Compound  Symmetry  Theory  Remark  Formation energy [eV per atom]
C₁₀H₈As₃O₆V  C2  HSE06+D3(BJ)  doubtful: it includes the strain energy of another functional's geometry  -0.2